According to PBEsol, monoclinic NaRuPb2O6 (0 0 1) [P2_1/c] (4.0 Å slab) has a magnetic moment per atom of 0.10 μB per atom.

According to r2SCAN+SOC, Sn-site Pb (site 1 of 2) in tetragonal Pd12AgSn3 [P4/mmm] (site fraction 1/6) has a density of states within about 0.4 eV of the Fermi energy of 0.638 states/eV per atom.

According to MS1, orthorhombic Ag2FeSnS4 [Fmm2] has a maximum atom-resolved spin moment of 3.234 μ_B.

At the r2SCAN level, a (10-10) film of Mg6La2Ge3 (about 7 Å thick (on the ordered crystal's own axes), with Si for the outermost Ge) shows a WF of 3.69 eV.

At the r2SCAN level, monoclinic NiWO4 (1 1 0) (7.1 Å slab) (remark: not the ground state) shows an electron affinity χ of 6.11 eV.

At the MACE-MPA-0 (machine-learned potential) level, Ag8As [I4/mmm] shows an arithmetic mean of the Voigt and Reuss shear moduli of 22.35 GPa, a Hill-averaged Young's modulus of 61.46 GPa, an elastic stiffness c11 of 119.8 GPa, an elastic stiffness c12 of 51.43 GPa, an elastic stiffness c13 of 74.15 GPa and an elastic stiffness c33 of 97.95 GPa.

At the PET-OMat-S (machine-learned potential) level, orthorhombic Sr2CaIr [Pnma] shows a B0 of 29 GPa.

At the HSE06 level, the (110) surface of La2YNi [P4mm] (7.4 Å film) (remark: doubtful: it includes the strain energy of another functional's geometry) shows a surface energy of 0.82 J m-2.

At the PBEsol level, a neutral Fe vacancy (site 1 of 6) in MnFe14Zn [Cmmm] (32-atom cell) shows a density of states within about 0.4 eV of the Fermi energy of 1.067 states/eV per atom, a spin polarization near EF of 22.20 %, a M_tot per cell of 60.06 μ_B and a maximum atom-resolved spin moment of 2.372 μ_B.

At the TASK level, Se-site I (next to 2 Hg and 2 Zn) in monoclinic HgZn2SSe2 [Cm] (site fraction 1/12) shows a theoretical width of the largest electronic gap close to EF of 1.551 eV and a theoretical energy of the lowest unoccupied state relative to the highest occupied state of 0.000 eV.

At the PBEsol level, Zn substituting for Pd (site 1 of 4) in Ca2Pd9Bi [P4/mmm] (1 in 18) shows a density of states within about 0.4 eV of the Fermi energy of 0.607 states/eV per atom.

According to HSE06, monoclinic K2Ti2O5 (0 1 0) [C2/m] (7.5 Å slab) has a theoretical bandgap of 5.33 eV.